Simulation summary

Formula, System, Method, Remark, "E_a(D) of the defect (q = +1, 100–400 °C) [eV]", "log₁₀(D₀ / cm² s⁻¹) for charge state +1, 100–400 °C"
interstitial H in amorphous In-Ti-O with an In/Ti atomic ratio of 5/1, 155-atom sample no. 3, DD-PBE0 + transition-state theory with r2SCAN prefactors, "a learned potential made the glass; the activation energy is too high, to judge by measurements on In-Ga-Zn oxides", 1.28, -1.9